First-principles data

compound; symmetry; theory; remark; hole effective mass m_h* harmonically averaged over directions [m_0]
ordered InP0.75As0.25; No. 160; PBEsol; doubtful: the gap is so narrow that the bands may be inverted; 0.059